Simulation summary

| Crystal | Case | Theory | Remark | Result |
|---|---|---|---|---|
| reaction MoH2Cp2* → MoH2(Cp)* + (Cp)* on Mo(321) precovered with 6.6 CO per nm² | lateral cell area: 1.67 nm² | r2SCAN+rVV10//rev-vdW-DF2 | the same calculation in rev-vdW-DF2 missed its lab check on clean surfaces' barriers; an adsorbate's ring lies on the surface, and has nearly left its metal; the barrier may be too high, as the path starts above the reactants' lowest state | activation energy from the adsorbed reactant 0.45 eV |
| reaction Al(acac)(CH3)* → Al(acac)* + CH3* on Al/Ru-terminated RuAl(110) | acac: acetylacetonate | RPBE//rev-vdW-DF2 | the top lies below the separated reactants or products | activation energy from the adsorbed reactant -0.46 eV |
| decomposition of *Ir(CH2CHCH2)(CO)3 to *Ir(CH2CHCH2)(CO)2 and *CO on CH2CHCH2-modified Ir(111) (CH2CHCH2 coverage 3.1 nm⁻²) | lateral cell area: 1.61 nm² | r2SCAN+rVV10//rev-vdW-DF2 | the same calculation in rev-vdW-DF2 missed its lab check on clean surfaces' barriers; a bond is so stretched that an adsorbate may be little more than its pieces; a ligand is bound by another atom than usual | activation energy from the adsorbed reactant 0.14 eV |
| reaction Zr(CH3)2Cp2* → Zr(CH3)Cp2* + CH3* on Al-terminated D023-ZrAl3(110) | - | optB88-vdW//rev-vdW-DF2 | the same calculation in rev-vdW-DF2 missed its lab check; the barrier may be too low, as DFT didn't follow the whole path; the barrier may be far too high, as the path may not begin at the reactant's lowest pose | activation energy from the adsorbed reactant 0.60 eV; ETS − E(gas-phase reactant) -0.23 eV |
| Ru(CH2CHCHCH2)(CO)3(ads) → Ru(CH2CHCHCH)(CO)3(ads) + H(ads) on Ru(0001) at a NH precoverage of 7.5 nm⁻² | lateral cell area: 1.59 nm² | rev-vdW-DF2 | this method missed its lab check on clean surfaces' barriers; a ligand is bound by another atom than usual; the layer has a lower arrangement that the search missed | activation energy from the adsorbed reactant 0.43 eV |
| reaction Rh(EtCp)(cod)* → Rh(cyclo[CCH2CH2CHCHCH2CH2CH])(EtCp)* + H* on Rh(211) precovered with 7.9 NH per nm² | 1.78 nm² cell, cod: 1,5-cyclooctadiene | optB88-vdW//rev-vdW-DF2 | the same calculation in rev-vdW-DF2 missed its lab check on clean surfaces' barriers | activation energy from the adsorbed reactant 0.69 eV |
| the reaction MoCl4* → MoCl3* + Cl* on Si-terminated tetragonal MoSi2(112) precovered with 7.3 H per nm² | 1.24 nm² cell | rev-vdW-DF2 | this method missed its lab check on clean surfaces' barriers; the layer rearranges into a higher form than its reference, and a lower one may exist | activation energy from the adsorbed reactant 0.21 eV; ETS − E(gas-phase reactant) -1.91 eV; change in transition-state energy from the clean surface, with both energies relative to the gas 0.74 eV |
| the reaction Ni(dmap)2* → Ni(CH3N(CH3)CH2C(CH3)O)(dmap)* + H* on Al/Ni-terminated NiAl(110) precovered with 21.9 Ni per nm² | 1.64 nm² cell, dmap: 1-dimethylamino-2-propoxide | RPBE//rev-vdW-DF2 | may include the slab's own magnetism | activation energy from the adsorbed reactant 0.89 eV; ETS − E(gas-phase reactant) 0.38 eV |
| the reaction SiH3N(CH3)2* → N(CH3)2* + SiH3* on Ni/Si-terminated NiSi(111) precovered with 1.9 dmap per nm² | 1.54 nm² cell, dmap: 1-dimethylamino-2-propoxide | optB88-vdW//rev-vdW-DF2 | the same calculation in rev-vdW-DF2 missed its lab check on clean surfaces' barriers; an adsorbed state may be short-lived; the layer has a lower arrangement that the search missed | activation energy from the adsorbed reactant 0.42 eV |
| *SiHN(CH3)2 → *SiN(CH3)2 + *H on the Si/Ti-terminated Ti5Si3(0001) facet | - | optB88-vdW//rev-vdW-DF2 | the same calculation in rev-vdW-DF2 missed its lab check; the program warned about an electronic state; the barrier may be too low, as DFT didn't follow the whole path | activation energy from the adsorbed reactant 0.74 eV |
| reaction Al(C2H5)2(hfac)* → Al(C2H5)(hfac)* + C2H5* on Al/Cu-terminated θ-CuAl2(101) | hfac: hexafluoroacetylacetonate | rev-vdW-DF2 | this method missed its lab check; an earlier saddle may be higher; further bonds break past the saddle | activation energy from the adsorbed reactant 0.42 eV; ETS − E(gas-phase reactant) -1.41 eV |
| fragmentation of surface-bound Mo(cyclo[CCHCHCHCHCH])(C6H6) into Mo(C6H6) and cyclo[CCHCHCHCHCH] adsorbates on silicon-terminated Mo5Si3(110) | - | rev-vdW-DF2 | this method missed its lab check | activation energy from the adsorbed reactant 0.69 eV |
| *SiFI3 → *SiI3 + *F on the Co/Si-terminated CoSi2(110) facet | - | r2SCAN+rVV10//rev-vdW-DF2 | the same calculation in rev-vdW-DF2 missed its lab check; the path may rise further; only an estimate, as no saddle converged; further bonds break past the saddle | activation energy from the adsorbed reactant 0.01 eV; ETS − E(gas-phase reactant) -1.14 eV |
| reaction AlI* → Al* + I* on Al-terminated Al3Ta(110) precovered with 17.2 Al per nm² | lateral cell area: 1.4 nm² | rev-vdW-DF2 | this method missed its lab check on clean surfaces' barriers; the surface itself rearranges | activation energy from the adsorbed reactant 0.39 eV; Ea,rev (from separately adsorbed products) 0.29 eV; ETS − E(gas-phase reactant) -1.36 eV |
| H transfer from adsorbed SiH2Cl to the Si/Ti-terminated C54-TiSi2(131) surface (unit cell with a < b < c) to give SiHCl* and H* | - | rev-vdW-DF2 | this method missed its lab check | activation energy from the adsorbed reactant 0.35 eV |
| Si3H8* → SiH3SiH2* + SiH3* step on Si-terminated Mo3Si(110) already holding 3.0 CO* per nm² | lateral cell area: 1.35 nm² | RPBE//rev-vdW-DF2 | it may split as it lands | activation energy from the adsorbed reactant 0.39 eV |